Computed values

Calculations on RhSn2 [I4/mcm] (biaxially strained by +2% in the (001) plane) with r²SCAN yield a mean density of states in a window of roughly ±0.2 eV centred on EF of 0.355 states/eV per atom and a ⟨σ∥⟩ (tension positive) of 4.273 GPa. With mBEEF, we obtain for Bi2TlS4Cl [C2/m] (at 1.5 GPa) (remark: doubtful) a hole conductivity effective mass (directional harmonic mean) of 0.620 m_0.